VWSe2Te2 in P3m1 / MS-PBEl / net magnetic moment 0.2 μB per atom
rhombohedral Al$_{3}$Ga$_{2}$N$_{5}$ in R3m, -1.2% biaxial strain in the (0001) plane / PBEsol / volume 11 Å³ per atom
hexagonal MoZnN$_{2}$ in P6$_{3}$/mmc / LDA / elastic constant C33 510.8 GPa / elastic constant C44 63.98 GPa / Poisson's ratio (Hill average) 0.323 / longitudinal speed of sound in a polycrystal 7.416 km/s / transverse speed of sound in a polycrystal 3.791 km/s / elastic Debye temperature 596.5 K
cubic CdNaRb$_{2}$F$_{6}$ in Fm$\bar{3}$m / HSE06 / lowest optical phonon at the zone centre (negative if imaginary) -92.76 cm⁻¹
LaRuRh2B in P4/mmm / MACE-MPA-0 (machine-learned potential) / bulk modulus 155 GPa
orthorhombic TlCs$_{2}$Cl$_{3}$ in Immm / HSE06 / lattice constant a 4.836 Å / lattice constant b 6.888 Å / lattice constant c 14.56 Å / density 3.948 g/cm³ / mean distance to the nearest neighbour 3.366 Å / shortest distance from Cs to its first shell of neighbours 3.435 Å
orthorhombic Ga$_{3}$PAs$_{2}$ in Imm2 / r2SCAN / transverse speed of sound in a polycrystal 3.212 km/s / elastic Debye temperature 378.8 K
tetragonal gadolinium orthovanadate in P4/nbm / optB86b-vdW+U+SOC / net magnetic moment 1.2 μB per atom
cubic WV$_{4}$Mn in F$\bar{4}$3m / MACE-MPA-0 (machine-learned potential) / volume 14 Å³ per atom
cubic Cu$_{3}$LaB in Pm$\bar{3}$m / PBEsol / formation energy 0.0 eV per atom
tetragonal NiRu$_{2}$W in P4/mmm, -2% uniaxial strain along [001] / r2SCAN / mean transverse strain 0.807 %
Sn3SiO8 in C2/m / HSE03+SOC / calculated smallest direct gap 3.000 eV
rhombohedral Y$_{3}$C in R$\bar{3}$c, on the lattice of Y3O / HSE06 / density of states within about 0.2 eV of the Fermi level 1.084 states/eV per atom
trigonal Zn$_{3}$Ti$_{2}$Hf in P$\bar{3}$m1 / PET-OMat-S (machine-learned potential) / volume 16 Å³ per atom
cubic LiNaSe in F$\bar{4}$3m / PET-OMAD-S+D3(BJ) (machine-learned potential) (remark: without LO-TO splitting) / highest zone-center phonon frequency 268 cm⁻¹
orthorhombic AgMgCsS$_{2}$ in Cmme, -1.5% biaxial strain in the (010) plane / PBEsol / volume 26 Å³ per atom
rhombohedral Pt$_{2}$NaSe$_{3}$ in R$\bar{3}$m / PBEsol / hole mass (harmonic mean over directions) 0.641 m_e / shear modulus (Hill average) 13.96 GPa / Young's modulus (Hill average) 36.96 GPa / elastic constant C11 87.62 GPa / elastic constant C12 31.12 GPa
Cu4P in I4/m, on the lattice of Cu4As / LDA / density of states within about 0.2 eV of the Fermi level 0.309 states/eV per atom
HfZrTiTeS5 in P1 / LDA (remark: doubtful: it includes the strain energy of another functional's geometry) / energy of mixing from HfZrTiS6 and HfZrTiTe6 in the P312 structure 11.89 meV/atom
rhombohedral PbCdF$_{6}$ in R$\bar{3}$, +3% biaxial strain in the (0001) plane, other dimensions held / DD-RSH-CAM / calculated smallest direct gap 7.559 eV
cubic aurous sulfide in Pn$\bar{3}$m / rMS-RPBEl / calculated band gap 2.2 eV
NbW3 in Immm / HSE06 (remark: doubtful: it includes the strain energy of another functional's geometry) / formation energy -0.1 eV per atom
GeTeI in P-1 / PET-MAD-S 1.6+D3(BJ) (machine-learned potential) / volume 37 Å³ per atom
CaAgZnSi2 in I-4m2, -1.5% biaxial strain in the (001) plane / MS2 / density of states within about 0.2 eV of the Fermi level 0.185 states/eV per atom